When Zn substituting for Zr in Zr3O (space group P6322) (1 in 18) is calculated with r²SCAN, the ΔE_sub is 0.98 eV.

We ran HSE06+D3(BJ) on Ta substituting for Zr in ZrI2Cl (space group Ama2) (1 in 8) and found that its ΔE_sub is 3.16 eV.

When BiBa₂Sb₃O₈ (space group Cm) is calculated with MACE-MPA-0+D3(BJ) (machine-learned potential), the highest phonon frequency at q = 0 for the cell used in the calculation is 696.1 cm⁻¹ and the energy of mixing ΔE_mix (reference states: BaBi₂O₄ and BaSb₂O₄, both in space group C2/m) is -2.995 meV/atom.

When a neutral H interstitial in Sc2PdGa3 (space group P63/mmc) (36-atom cell, from the pure elements) is calculated with PBEsol, the ΔE_f is 0.21 eV.

When the (010) facet of AgAu₄Pt (space group Cmc2₁) (22.1 Å thick layer) is calculated with optPBE-vdW, the calculated band gap is 0.00 eV.

We ran r²SCAN on substitutional Se on the S site (Se_S) (site 4 of 6) in a sheet of Sb₃AsS₆ (1 out of 18) (remark: doubtful: it relaxed to a cell whose proportions differ from the given one's by over 8%) and found that its E_vac − E_CBM is 4.32 eV.

We ran r²SCAN on neutral antisite Ti on the Ca sublattice (Ti_Ca) in Ir₂TiCaGe (space group I4̄m2) (vs. pure elements, 25 atoms/cell) and found that its ΔE_f is 1.15 eV.

When a (001)-oriented slab of AlPd₂ (roughly 15 Å in thickness, outermost Pd sites occupied by Pt) is calculated with HSE06, the calculated band gap is 0.00 eV.

We ran r²SCAN on CuAg6Pd5Sn4 (space group Fmm2) and found that its atomic volume is 17.1 Å^3/atom.

When the (010) facet of Ni₆Pt₅Mn (space group Cmmm) (11.2 Å thick layer) is calculated with PBEsol+DMFT, the calculated band gap is 0.00 eV.

We ran CAM-B3LYP on H₂MnOCl₂ (space group Pnma) and found that its calculated maximum gap around the Fermi energy is 7.859 eV, its calculated highest occupied to lowest unoccupied eigenvalue gap is 7.859 eV and its largest atomic spin magnetic moment is 4.388 μ_B.

When the (110) surface of Zr3AlN (space group Cmcm) (12.8 Å film) is calculated with HSE06, the WF is 3.27 eV.

When AlCu₂Pt (space group C2/m) is calculated with r2SCAN+SOC, the D(E) averaged from about 0.4 eV below to about 0.4 eV above E_F is 0.297 states/eV per atom.

We ran PBEsol on the (10-11) surface of Li3In2 (space group R-3m) (3.9 Å film) and found that its surface energy σ is 0.79 J m⁻².

When the (110) facet of Hg₂SeTe (space group Pmn2₁) (12.0 Å thick layer) is calculated with mBEEF (remark: doubtful: the cells may differ in a second way, such as a distortion that only some of them made, so their differences needn't come from the stated change), the calculated minimum direct band gap is 1.373 eV.

We ran PBEsol on PdUSb₂ (space group P4/nmm) and found that its D(E) averaged from about 0.4 eV below to about 0.4 eV above E_F is 1.774 states/eV per atom and its largest atomic spin magnetic moment is 1.773 μ_B.